low-density a-InGaZnO₄ (ρ = 4.75 g/cm³), O atom (bonded to 1 In, 1 Ga and 1 Zn; 3.74 Å from the defect) at interstitial H (charge -1; as H on metal; nearest metals In at 1.8 Å, Ga at 2.8 Å, In at 3.1 Å, In at 3.1 Å and Zn at 3.2 Å) / HSE06 on r2SCAN geometries (remark: such values missed their lab check; a learned potential made the glass; usually not the lowest form at this charge) / oxygen-17 quadrupolar coupling C_Q: 5.69 MHz
a-InGaZnO (In:Ga:Zn = 5:1:3), O atom (bonded to 2 In, 1 Ga and 1 Zn; 2.83 Å from the defect) at interstitial H (charge -1; as a hydroxyl; nearest metals Ga at 2.4 Å, In at 2.4 Å, In at 2.7 Å, Ga at 2.9 Å and In at 2.9 Å) / r2SCAN meta-GGA (remark: such values missed their lab check; a learned potential made the glass; the structure isn't a minimum in HSE06; metals trap two of the electrons, and in HSE06 such forms are almost never as stable as charge +1; includes a lasting rearrangement of the glass) / oxygen-17 quadrupolar coupling C_Q: 4.09 MHz / asymmetry parameter of the nuclear quadrupole interaction: 0.20
a-Ga-Zn-O (cation ratio Ga:Zn = 1:5), O atom (bonded to 1 Ga and 2 Zn; 2.75 Å from the defect) at interstitial H (charge -1; as a hydroxyl; nearest metals Zn at 2.4 Å, Zn at 2.4 Å, Zn at 2.6 Å, Zn at 2.6 Å and Zn at 3.3 Å) / r2SCAN meta-GGA (remark: such values missed their lab check; a learned potential made the glass; it may ionize in a larger cell; metals trap two of the electrons, and in HSE06 such forms are almost never as stable as charge +1; includes a lasting rearrangement of the glass) / oxygen-17 quadrupolar coupling C_Q: 3.97 MHz / asymmetry parameter of the nuclear quadrupole interaction: 0.24
a-Ga-Zn-O (cation ratio Ga:Zn = 5:1), O atom (bonded to 3 Ga; 3.80 Å from the defect) at interstitial H (charge -1; as H on metal; nearest metals Ga at 1.5 Å, Ga at 2.0 Å, Ga at 3.2 Å, Zn at 3.3 Å and Ga at 3.6 Å) / LAK on r2SCAN geometries (remark: such values missed their lab check; a learned potential made the glass; usually not the lowest form at this charge; includes a lasting rearrangement of the glass) / oxygen-17 quadrupolar coupling C_Q: 4.15 MHz
a-InGaZnO (In:Ga:Zn = 3:1:1), O atom (bonded to 1 In and 2 Ga; 3.64 Å from the defect) at interstitial H (charge +1; as a hydroxyl; nearest metals In at 2.6 Å, Zn at 2.7 Å, In at 2.7 Å, Ga at 2.7 Å and In at 2.8 Å) / LAK on r2SCAN geometries (remark: such values missed their lab check; a learned potential made the glass) / oxygen-17 quadrupolar coupling C_Q: 5.62 MHz
a-In-Ga-O (cation ratio In:Ga = 1:2), O atom (bonded to 2 In and 1 Ga; 2.73 Å from the defect) at interstitial H (charge -1; as H on metal; nearest metals Ga at 1.5 Å, Ga at 2.1 Å, In at 2.8 Å, Ga at 2.8 Å and In at 2.9 Å) / LAK on r2SCAN geometries (remark: such values missed their lab check; a learned potential made the glass; usually not the lowest form at this charge) / oxygen-17 quadrupolar coupling C_Q: 4.03 MHz
a-In-Ga-O (cation ratio In:Ga = 3:1), O atom (bonded to 3 In at 2.06 to 2.13 Å), melt-quench model no. 2, without defects / r2SCAN with semicore states (remark: such values missed their lab check; a learned potential made the glass) / oxygen-17 quadrupolar coupling C_Q: 3.22 MHz
a-In-Ga-O (cation ratio In:Ga = 1:1), O atom (bonded to 4 In; 2.68 Å from the defect) at an O vacancy holding one H (charge +1; as H on metal; the missing O was bonded to 1 In and 2 Ga; nearest metals Ga at 1.8 Å, In at 2.0 Å, Ga at 2.7 Å, Ga at 3.0 Å and In at 3.2 Å) / r2SCAN meta-GGA (remark: such values missed their lab check; a learned potential made the glass) / oxygen-17 quadrupolar coupling C_Q: 1.98 MHz / asymmetry parameter of the nuclear quadrupole interaction: 0.76
amorphous In-Zn oxide (In:Zn = 2:1), O atom (bonded to 2 In and 1 Zn; to 3 In and 1 Zn without the defect; 3.61 Å from the defect) at interstitial H (charge +1; as a hydroxyl; nearest metals Zn at 2.4 Å, In at 2.7 Å, In at 2.7 Å, Zn at 2.8 Å and In at 2.9 Å) / LAK on r2SCAN geometries (remark: such values missed their lab check; a learned potential made the glass; includes a lasting rearrangement of the glass) / oxygen-17 quadrupolar coupling C_Q: -2.45 MHz
a-InGaZnO (In:Ga:Zn = 2:1:1), O atom (bonded to 2 In and 2 Zn; 3.80 Å from the defect) at an O vacancy (charge 0; the missing O was bonded to 4 In; nearest metals In at 1.7 Å, In at 1.9 Å, In at 2.4 Å, In at 2.7 Å and In at 3.6 Å) / HSE06 on r2SCAN geometries (remark: such values missed their lab check; a learned potential made the glass) / oxygen-17 quadrupolar coupling C_Q: -2.90 MHz
a-InGaZnO (In:Ga:Zn = 1:3:2), O atom (bonded to 1 In and 2 Ga; 2.69 Å from the defect) at interstitial H (charge -1; as a hydroxyl; nearest metals Zn at 2.5 Å, In at 2.7 Å, Ga at 2.8 Å, In at 2.8 Å and In at 3.0 Å) / HSE06 on r2SCAN geometries (remark: such values missed their lab check; a learned potential made the glass; metals trap two of the electrons, and in HSE06 such forms are almost never as stable as charge +1; includes a lasting rearrangement of the glass) / oxygen-17 quadrupolar coupling C_Q: 4.38 MHz
amorphous In-Zn oxide (In:Zn = 1:1), O atom (bonded to 3 In and 1 Zn; 3.91 Å from the defect) at interstitial H (charge -1; as a hydroxyl; nearest metals In at 2.6 Å, In at 2.7 Å, In at 2.7 Å, Zn at 2.9 Å and Zn at 3.1 Å) / LAK on r2SCAN geometries (remark: such values missed their lab check; a learned potential made the glass; metals trap two of the electrons, and in HSE06 such forms are almost never as stable as charge +1; includes a lasting rearrangement of the glass) / oxygen-17 quadrupolar coupling C_Q: -1.52 MHz